C at a vacancy of Au near Au on Al's site in purple gold (AuAl₂) (Fm3̄m) was studied in RPBE (remark: not checked against measurements), where its formation energy relative to that of C on Al's site equals -1.83 eV.